First-principles data

Zn2GaNO2 (space group Cmc21, orthorhombic), Cd(Ga) center, 1 out of 6 by LDA → net spin magnetic moment per cell 0.989 μ_B, max. atomic spin moment ms 0.207 μ_B